We ran HSE06 on an Al–Al defect pair (Al$_\text{Si}$–Al$_\text{Si}$) in diamond cubic elemental silicon in #227 (charge -1, spin 1/2, about D3d symmetry, nucleus: Si with 4 Si at 2.35 to 2.36 Å, 5.86 Å from the atom with the most spin, mean of 6 alike) (remark: the isotropic part lacks core polarization) and found that its ²⁹Si principal hyperfine coupling constant (smallest in magnitude) is -5.65 MHz, its intermediate-magnitude principal value of the ²⁹Si hyperfine tensor is -5.92 MHz and its ²⁹Si HF tensor principal value A$_{ii}$ (largest in magnitude) is -10.1 MHz. We ran transition-state theory on RPBE with r2SCAN+rVV10's prefactor on a single W adatom on Pd(1 ML, pseudomorphic)/Mo(110) (remark: not checked against measurements; the adatom is metastable, as it's lower once it enters or rearranges the surface; the added element's arrangement is assumed; the prefactor is assumed, and may be tenfold off) and found that its per-path rate constant for adatom exchange with a surface atom at 25 °C is 5.9e+06 s⁻¹, its per-path rate constant for adatom exchange with a surface atom at 100 °C is 9.6e+07 s⁻¹, its per-path rate constant for adatom exchange with a surface atom at 250 °C is 2.3e+09 s⁻¹ and its per-path rate constant for adatom exchange with a surface atom at 400 °C is 1.3e+10 s⁻¹. When the splitting of a free GaF(NH$_2$) molecule into neutral Ga(NH$_2$) and F fragments is calculated with PBE0-D3(BJ)//ωB97X-D3(BJ) (remark: not checked against measurements), the ΔE$_{diss}$(0 K) is 3.47 eV. When AuCu3-type ScIn$_3$ in #221 (crystal structure from r2SCAN) is calculated with LAK + Boltzmann transport with a constant relaxation time (remark: the same calculation in r2SCAN missed its lab check on Hall coefficients for a constant mean free path), the low-field Hall coefficient R$_0$ at T = 295 K is -4.45 ×10⁻¹⁰ m³/C. We ran r²SCAN on an O atom (bonded to 4 In at 2.09 to 2.20 Å) in amorphous InGaZnO4 (defect-free, quenched sample 2) (remark: such values missed their lab check; a learned potential made the glass) and found that its NQCC C_Q for ¹⁷O is -1.70 MHz and its quadrupolar asymmetry parameter η$_Q$ is 0.84. When the reaction C2H5O* + H2O → EtOH + OH* at a full inhibitor layer of ethanol (bound by EtOH + OH* → C2H5O* + H2O; 3.4 per nm²) on a-SiO$_2$ (4.1 OH/nm²) (1.45 nm² surface unit cell, gas-phase pressure of 10 Pa) is calculated with transition-state theory on optB88-vdW//r2SCAN+rVV10 (remark: r2SCAN+rVV10 missed its lab check on layers' densities and losses; a lower path may exist; one patch of a glass that a learned potential made; the slab has a lower form), the Arrhenius activation energy for reaction from the adsorbed state (250 °C) is 1.47 eV, the log k (base 10, k in s⁻¹) for the surface reaction from the adsorbed state at 250 °C is -1.3, the log10 of the rate constant of the reverse reaction in s⁻¹ at 250 °C is -1.0 and the log10 γ (γ = reaction probability per collision) at 250 °C is -13.0. When an O–Zn defect pair (O$_\text{N}$–Zn$_\text{Ga}$) in wurtzite gallium mononitride (defect charge of 0) is calculated with r²SCAN, the average Bader charge of 3 Ga atoms 2.5 Å from the defect center is 1.66 e, the average Bader charge of 3 N atoms 2.5 Å from the defect center is -1.60 e, the average Bader charge of 2 N atoms 3.8 Å from the defect center is -1.62 e, the average Bader charge of 2 Ga atoms 3.8 Å from the defect center is 1.61 e, the average Bader charge of 2 Ga atoms 4.0 Å from the defect center is 1.61 e and the average Bader charge of 2 N atoms 4.0 Å from the defect center is -1.61 e. When the gas-phase ligand exchange Ni(CH2CHCH2)Cp + SiH2Cl2 → NiCpCl + SiH2ClCH2CHCH2 is calculated with ωB97M-V//ωB97X-D3(BJ), the triplet-path quantum tunneling correction factor (Eckart method, highest TS, T = 100 °C) is 1, the triplet-path quantum tunneling correction factor (Eckart method, highest TS, T = 200 °C) is 1, the triplet-path quantum tunneling correction factor (Eckart method, highest TS, T = 300 °C) is 1 and the triplet-path quantum tunneling correction factor (Eckart method, highest TS, T = 400 °C) is 1. When a 180° wall with an (010) wall plane in the polar o-phase (Pca2_1) of HfO$_2$ (with the tetragonal pattern reversed and the polar layers in register, which is locally Pbca, strained across the polar axis by +3% along a and 0% along b) is calculated with r²SCAN (remark: not checked against measurements), the domain wall formation energy (DWE) is 28.1 mJ/m², the activation energy for concerted one-step motion of the full wall with oxygen crossing the cation plane is 251.2 mJ/m² and the polarization step across the DW, with oxygen crossing the cation plane is 148.5 μC/cm². We ran PBE0-D3(BJ)//ωB97X-D3(BJ) on the gas-phase dissociative ionization e⁻ + GaMe(OiPr) → GaMe + OiPr⁺ (rearranged) + 2 e⁻ (remark: not checked against measurements) and found that its thermochemical reaction threshold ΔE(0 K) is 7.96 eV. We ran transition-state theory on rev-vdW-DF2//r2SCAN+rVV10 on the reaction Hf(NMe2)4 → C8H23HfN4* + H* (by C-H scission; Hf(NMe2)4 = tetrakis(dimethylamido)hafnium) at a full inhibitor layer of 1,3-dimethylimidazol-2-ylidene (bound by IMe → C5H7N2* + ½ H2; 3.4 per nm²), less one molecule per cell, on bare Cu(111) (1.48 nm² cell, gas at 10 Pa) (remark: not checked against measurements; a product has no bond to the surface, and might desorb; assumes that the H is carried off; from a constrained structure, not a true saddle; its electronic state is in doubt; the inhibitors move aside, over an unknown barrier; with estimated vibrations) and found that its log10 of the net rate per site in s⁻¹ at 150 °C, for this reaction in the absence of competing ones is -15.9, its log10 of the net rate per site in s⁻¹ at 250 °C, for this reaction in the absence of competing ones is -13.9 and its log10 of the net rate per site in s⁻¹ at 350 °C, for this reaction in the absence of competing ones is -12.5. We ran r²SCAN on Σ3 (111)[1$\bar{1}$0] symmetric tilt grain boundary in fcc Rh (remark: this method missed its lab check; sensitive to the k-points) and found that its γ$_{GB}$ is 0.132 J/m^2 and its ΔV/A is 0.00 Å.